First-principles data

crystal  space group  theory  result
hexagonal AuHf4N2Zn  #187  r²SCAN  Drude plasma frequency 3.81 eV; root-mean-square Fermi velocity 4.35 ×10⁵ m/s; λ × ρ0 17.1 ×10⁻¹⁶ Ω m²; lowest Drude plasma frequency 1.43 eV; maximum plasma frequency 4.55 eV; product of resistivity and electron mean free path along the most favourable axis 12.4 ×10⁻¹⁶ Ω m²
monoclinic C2NbY2  #15  r²SCAN  Drude plasma frequency 2.33 eV; root-mean-square Fermi velocity 2.96 ×10⁵ m/s; λ × ρ0 28.7 ×10⁻¹⁶ Ω m²; lowest Drude plasma frequency 2.05 eV; maximum plasma frequency 2.69 eV; product of resistivity and electron mean free path along the most favourable axis 21.9 ×10⁻¹⁶ Ω m²
Sc2WRh5B2  P4/mbm  r²SCAN  Drude plasma frequency 3.96 eV; root-mean-square Fermi velocity 3.73 ×10⁵ m/s; λ × ρ0 12.4 ×10⁻¹⁶ Ω m²; lowest Drude plasma frequency 2.20 eV; maximum plasma frequency 6.12 eV; product of resistivity and electron mean free path along the most favourable axis 5.49 ×10⁻¹⁶ Ω m²
orthorhombic Bi3Zr13  #38  r²SCAN  Drude plasma frequency 2.26 eV; root-mean-square Fermi velocity 2.18 ×10⁵ m/s; λ × ρ0 22.5 ×10⁻¹⁶ Ω m²; lowest Drude plasma frequency 1.41 eV; maximum plasma frequency 2.67 eV; product of resistivity and electron mean free path along the most favourable axis 16.7 ×10⁻¹⁶ Ω m²
Ni6Be5B  Cmmm  r²SCAN  Drude plasma frequency 6.16 eV; root-mean-square Fermi velocity 5.77 ×10⁵ m/s; λ × ρ0 8.35 ×10⁻¹⁶ Ω m²; lowest Drude plasma frequency 6.02 eV; maximum plasma frequency 6.31 eV; product of resistivity and electron mean free path along the most favourable axis 7.72 ×10⁻¹⁶ Ω m²
cubic OTi3Zn2  #213  r²SCAN  Drude plasma frequency 1.82 eV; root-mean-square Fermi velocity 1.53 ×10⁵ m/s; λ × ρ0 27.3 ×10⁻¹⁶ Ω m²; transport spin polarization 38 %
trigonal AlIrO6Sr  #149  r²SCAN  Drude plasma frequency 0.38 eV; root-mean-square Fermi velocity 0.65 ×10⁵ m/s; λ × ρ0 253 ×10⁻¹⁶ Ω m²; lowest Drude plasma frequency 0.31 eV; maximum plasma frequency 0.41 eV; product of resistivity and electron mean free path along the most favourable axis 236 ×10⁻¹⁶ Ω m²
Sr3RhAu2  Pnma  r²SCAN  Drude plasma frequency 1.92 eV; root-mean-square Fermi velocity 2.47 ×10⁵ m/s; λ × ρ0 37.0 ×10⁻¹⁶ Ω m²; lowest Drude plasma frequency 1.73 eV; maximum plasma frequency 2.17 eV; product of resistivity and electron mean free path along the most favourable axis 29.6 ×10⁻¹⁶ Ω m²
orthorhombic Ga4IrLa  #63  r²SCAN  Drude plasma frequency 4.27 eV; root-mean-square Fermi velocity 6.69 ×10⁵ m/s; λ × ρ0 19.0 ×10⁻¹⁶ Ω m²; lowest Drude plasma frequency 2.93 eV; maximum plasma frequency 5.37 eV; product of resistivity and electron mean free path along the most favourable axis 11.7 ×10⁻¹⁶ Ω m²
BaAg2BiAs  P4/nmm  r2SCAN+rVV10  Drude plasma frequency 4.43 eV; root-mean-square Fermi velocity 9.19 ×10⁵ m/s; λ × ρ0 25.0 ×10⁻¹⁶ Ω m²; lowest Drude plasma frequency 1.15 eV; maximum plasma frequency 5.37 eV; product of resistivity and electron mean free path along the most favourable axis 17.2 ×10⁻¹⁶ Ω m²
monoclinic Pd7Y3  #12  r²SCAN  Drude plasma frequency 3.75 eV; root-mean-square Fermi velocity 5.55 ×10⁵ m/s; λ × ρ0 20.6 ×10⁻¹⁶ Ω m²; lowest Drude plasma frequency 3.70 eV; maximum plasma frequency 3.83 eV; product of resistivity and electron mean free path along the most favourable axis 19.4 ×10⁻¹⁶ Ω m²
SrAg2Al  Pnma  r²SCAN  Drude plasma frequency 2.88 eV; root-mean-square Fermi velocity 4.92 ×10⁵ m/s; λ × ρ0 31.8 ×10⁻¹⁶ Ω m²; lowest Drude plasma frequency 1.85 eV; maximum plasma frequency 3.73 eV; product of resistivity and electron mean free path along the most favourable axis 20.4 ×10⁻¹⁶ Ω m²
SrPd2In2  C2/m  r²SCAN  Drude plasma frequency 4.61 eV; root-mean-square Fermi velocity 6.54 ×10⁵ m/s; λ × ρ0 16.2 ×10⁻¹⁶ Ω m²; lowest Drude plasma frequency 3.63 eV; maximum plasma frequency 5.03 eV; product of resistivity and electron mean free path along the most favourable axis 13.9 ×10⁻¹⁶ Ω m²
Y8Pt3PTe4  R-3m  r2SCAN+rVV10  Drude plasma frequency 2.06 eV; root-mean-square Fermi velocity 2.38 ×10⁵ m/s; λ × ρ0 31.3 ×10⁻¹⁶ Ω m²; lowest Drude plasma frequency 1.72 eV; maximum plasma frequency 2.60 eV; product of resistivity and electron mean free path along the most favourable axis 22.9 ×10⁻¹⁶ Ω m²
monoclinic LiSe4V2  #12  r²SCAN  Drude plasma frequency 1.35 eV; root-mean-square Fermi velocity 1.90 ×10⁵ m/s; λ × ρ0 55.7 ×10⁻¹⁶ Ω m²; lowest Drude plasma frequency 0.57 eV; maximum plasma frequency 1.74 eV; product of resistivity and electron mean free path along the most favourable axis 35.0 ×10⁻¹⁶ Ω m²
Ba2PdAg3Sn4  P-4m2  r²SCAN  Drude plasma frequency 4.56 eV; root-mean-square Fermi velocity 6.76 ×10⁵ m/s; λ × ρ0 16.9 ×10⁻¹⁶ Ω m²; lowest Drude plasma frequency 2.37 eV; maximum plasma frequency 5.33 eV; product of resistivity and electron mean free path along the most favourable axis 12.6 ×10⁻¹⁶ Ω m²